Computed values

| Formula | Space group | Case | Functional | Remark | Result |
|---|---|---|---|---|---|
| GaAs (gallium arsenide) | - | platinum incorporated on the gallium sublattice (PtGa), charge +1, spin 1, about Cs symmetry, nucleus: Pt with 4 As at 2.42 to 2.44 Å, part of the defect and with the most spin | PBEsol on HSE06 geometries | transition-metal guests' couplings missed their lab check; the ground state is unsure; sensitive to the k-mesh; much of the isotropic part may be the PAW potential's error; the orbital term is left out, and may be large | isotropic ¹⁹⁵Pt hyperfine coupling constant A_iso -202 MHz |
| NiF2(110) | - | reaction NiI* + F* + SiI4(g) → NiI2* + SiFI3(g) at a top Ni atom (originally bonded to 5 F), 1.20 nm² cell | HSE06-D3(BJ)//r²SCAN+rVV10 | not checked against measurements | reaction energy of ligand uptake 0.32 eV |
| 4H-silicon carbide | P6₃mc | gallium-vacancy pair (GaSi–VSi), at the h site of Si and the k site of Si, spin moment 3 μB in charge state -2 and 2 μB in charge state -3 | DD-r²SCAN | the spin is unsure; the pair isn't bound at some charges; such values missed their lab check | vertical PL energy, conduction band electron captured by the defect at q = -2 0.33 eV; vertical photoionization energy for electron emission from charge state -3 1.03 eV; vertical emission energy for recombination of a valence band hole with the defect in charge state -3 2.47 eV; vertical optical ionization energy, hole to the valence band, initial charge state -2 3.18 eV |
| GaF3(01-12) at its fivefold site | - | reaction Ga* + 3 F* + HBr(g) → Ga vacancy + GaF2Br(g) + HF(g) at a top Ga atom (originally bonded to 5 F), 2.01 nm² cell | r²SCAN+rVV10 | this method missed its lab check on which materials etch | total reaction energy per atom removed 4.19 eV |
| solid Ba2(C9H19N4)4 (C9H19N4 has SMILES CC(=CC(C)=NN(C)C)[N-]N(C)C) | - | molecular crystal, space group P-1, 1 formula unit per primitive cell | rev-vdW-DF2 | this method missed its lab check on differences between like compounds; melting and decomposition are ignored; this method overstates metal-organics' vapor pressures, on average over tenfold; a very soft mode may overstate the entropy and pressure; this functional's sublimation energies depend on the pseudopotentials | common logarithm of the equilibrium vapor pressure in Pa at 25 °C -11.0; common logarithm of the equilibrium vapor pressure in Pa at 175 °C -0.1; common logarithm of the equilibrium vapor pressure in Pa at 225 °C 2.0; common logarithm of the equilibrium vapor pressure in Pa at 275 °C 3.8; temperature giving 1 Torr saturation vapor pressure over the solid 500 K |
| α-cristobalite SiO₂(101), single-silanol coverage 4.9 OH/nm² | - | one impact of a neutral 50 eV Ar atom, θ_i = 0°, b = 0.60 Å from H at +0.1 Å and 1.31 Å from O at −0.3 Å relative to the top, T_slab = 0 K, at max force on the projectile | r²SCAN molecular dynamics | one trajectory, not a mean | total force on the impinging particle 25.8 eV/Å; instantaneous distance of the projectile from the nearest silicon atom 1.70 Å |
| Ge(001)-2x1:H | - | reaction SiCl4(g) + H* → SiCl3* + HCl(g) (exchange with a surface group; the two bonds swap partners) at a surface Ge atom, A = 2.56 nm² per surface cell | r²SCAN+rVV10 | - | formed Si-Ge bond length in the final state (FS) 2.37 Å |
| beta-Ga2O3 | C2/m | Mo on Ga's site, on the Ga site with 6 O neighbours at a mean 2.00 Å, net spin 1 μB at charge +2 and 2 μB at charge +1 | HISS + one-dimensional multiphonon theory with HSE06 coupling | the carrier changes its orbital on the way; from an extrapolated curve; other routes probably dominate; depends on where the coupling is taken; such values missed their lab check badly, and real capture can be far faster | direct multiphonon electron capture cross-section at 300 K, charge state +2 3.2e-21 cm² |